* TiB2 [P6/mmm], Si on Ti's site, rich limits set by the pure elements or spontaneous vacancies, ignoring other compounds: RPBE on r2SCAN geometries (remark: not checked against measurements; may not be converged with the cell's size) solution energy of Si under Ti-rich conditions, relative to bulk Si 5.88 eV, solution energy of Si under B-rich conditions, relative to bulk Si 2.77 eV
* a-Ta2O5 with a surface OH coverage of 4.7 per nm², aniline adsorbed, 1.27 nm² cell, gas at 10 Pa: transition-state theory on optB88-vdW//r2SCAN+rVV10 (remark: not checked against measurements; one patch of a glass that a learned potential made; the slab has a lower form) log10 of the equilibrium fractional coverage by the intact molecule at 250 °C, ignoring reactions -0.2